Simulation summary

Task: estimate the HSE result for Hf2BiSb3 (Fmm2) (remark: doubtful: it includes the strain energy of another functional's geometry).
Answer: formation energy -0.43 eV per atom

Q: What does r²SCAN give for Bi2SSe2 (C2/m)?
A: The formation energy is -0.39 eV per atom.

Task: estimate the SCAN result for Be6CdHgS8 (F-43m).
Answer: formation energy -0.96 eV per atom

Q: What does PET-OMat-S (machine-learned potential) give for Ta3Nb4Co6 (R-3m)?
A: The formation energy is -0.22 eV per atom.